Calculated properties

With DFT-r2SCAN, we obtain for Zr substituting for Nb in TaNbN (P-3m1) (1 in 8) a substitutional energy of -0.7 eV. Calculations on the Ca_La defect (20-fold site) in LaCo4B (P6/mmm) (1/6 substitution) with DFT-r2SCAN yield a substitutional energy of 0.2 eV. Calculations on the In_Ag defect (site 1 of 7) in NiAg11Sn4 (Pmm2) (1/22 substitution) with PET-MAD-S 1.6 (machine-learned potential) yield a substitutional energy of 0.3 eV. With DFT-r2SCAN, we obtain for the Lu_Sr defect in Sr2MgTeO6 (C2/m) (1/6 substitution) a substitutional energy of 0.9 eV. With MACE-MPA-0 (machine-learned potential), we obtain for the Ti_Mo defect in Mo2Ga2C (P63/mmc) (1/16 substitution) a substitutional energy of -1.7 eV. With SevenNet-l3i5 (machine-learned potential), we obtain for the Zn_Si defect in Sc5Si2Bi (Fmmm) (1/8 substitution) (remark: doubtful: it relaxed to a cell whose proportions differ from the given one's by over 8%) a substitutional energy of 1.3 eV. Calculations on the Pt_Pd defect in Ti6PdIn (Pm-3) (1/4 substitution) with rVV10 yield a substitutional energy of -1.2 eV. Calculations on Co substituting for Ge in L12 Ni3Ge (Pm-3m) (1 in 8) with MACE-MPA-0 (machine-learned potential) yield a substitutional energy of 1.4 eV. With PET-OMat-S (machine-learned potential), we obtain for As substituting for Ge in α-ThSi2-type LaGe2 (I41/amd) (1 in 20) a substitutional energy of -0.3 eV. Calculations on the P_Sb defect (site 2 of 7) in Al8AsSb7 (P3m1) (1/21 substitution) with r2SCAN-L (remark: doubtful: it includes the strain energy of another functional's geometry) yield a substitutional energy of -0.6 eV. Calculations on the Se_Te defect (site 4 of 5) in Cd2Zn3Te5 (R3m) (1/20 substitution) with DFT-HSE06 (remark: doubtful: it includes the strain energy of another functional's geometry) yield a substitutional energy of -0.2 eV. With DFT-r2SCAN, we obtain for Cd substituting for Ga in InGa2Al2P5 (I-4m2) (1 in 6) a substitutional energy of 1.6 eV.